Within r²SCAN, tetragonal zirconium oxysulfide (P4/nmm) (for T = 300 K) is found to have a median mean free path of heat carriers of 19 nm, a median heat-carrier speed of 3.7 km/s and a median τ of heat-carrying phonons of 5.5 ps.
BaSrAl$_{4}$O$_{8}$ (Imm2) (for T = 600 K) was studied in r²SCAN, where its median mean free path of heat carriers equals 5.4 nm, its median heat-carrier speed equals 2.7 km/s and its median τ of heat-carrying phonons equals 2.7 ps.
sodium gallate (R$\bar{3}$m) (for T = 300 K) was studied in r²SCAN, where its median mean free path of heat carriers equals 21 nm, its median heat-carrier speed equals 3.9 km/s and its median τ of heat-carrying phonons equals 4.8 ps.
Within r2SCAN+rVV10, cadmium phosphorus triselenide (R$\bar{3}$) (for T = 300 K) is found to have a median mean free path of heat carriers of 25 nm, a median heat-carrier speed of 1.9 km/s and a median τ of heat-carrying phonons of 10 ps.
zinc manganite (I4$_{1}$/amd) (for T = 300 K) was studied in r2SCAN+U, where its median mean free path of heat carriers equals 120 nm, its median heat-carrier speed equals 3.3 km/s and its median τ of heat-carrying phonons equals 26 ps.
CrPSe4 (C2/m) (at 600 K) was studied in r2SCAN+rVV10, where its median mean free path of heat carriers equals 33 nm, its median heat-carrier speed equals 2.0 km/s and its median τ of heat-carrying phonons equals 15 ps.
Within r2SCAN+U+rVV10, γ-iron oxyhydroxide (Cmc2$_{1}$) (for T = 300 K) is found to have a median mean free path of heat carriers of 71 nm, a median heat-carrier speed of 3.7 km/s and a median τ of heat-carrying phonons of 14 ps.
AlB2-type TiB2 (P6/mmm) (at 600 K) was studied in r²SCAN, where its median mean free path of heat carriers equals 140 nm, its median heat-carrier speed equals 6.9 km/s and its median τ of heat-carrying phonons equals 17 ps.
BaSrMgSbAs (Cmc2$_{1}$) (for T = 300 K) was studied in r2SCAN+rVV10, where its median mean free path of heat carriers equals 23 nm, its median heat-carrier speed equals 1.8 km/s and its median τ of heat-carrying phonons equals 12 ps.
Within r2SCAN+rVV10, BaS2 (C2/c) (at 300 K) is found to have a median mean free path of heat carriers of 24 nm, a median heat-carrier speed of 1.9 km/s and a median τ of heat-carrying phonons of 12 ps.
β-tellurium monoiodide (C2/m) (for T = 600 K) was studied in r2SCAN+rVV10, where its median mean free path of heat carriers equals 3.3 nm, its median heat-carrier speed equals 1.2 km/s and its median τ of heat-carrying phonons equals 3.2 ps.
Within r2SCAN+U, Sr$_{3}$MnTi$_{2}$O$_{9}$ (P$\bar{3}$m1) (for T = 600 K) is found to have a median mean free path of heat carriers of 1.7 nm, a median heat-carrier speed of 3.9 km/s and a median τ of heat-carrying phonons of 0.45 ps.